| compound | symmetry | system | functional | result |
|---|---|---|---|---|
| ScMgNO | P4/mmm, no. 123 | external pressure of 2.5 GPa | PET-OMAD-S (machine-learned potential) | lowest zone-centre optic mode frequency (negative when imaginary) 253.3 cm⁻¹; lattice thermal conductivity at 300 K, averaged over x, y and z 25.91 W/(m·K); basal-plane (⊥ c) lattice thermal conductivity at T = 300 K 26.96 W/(m·K); phonon thermal conductivity along the c-axis at 300 K 23.82 W/(m·K); direction-averaged lattice contribution to the thermal conductivity at 300 K with every element isotopically pure 26.78 W/(m·K) |
| Rh3Nb2W | P4/mmm, no. 123 | - | SevenNet-l3i5 (machine-learned potential) | lowest zone-centre optic mode frequency (negative when imaginary) 44.25 cm⁻¹ |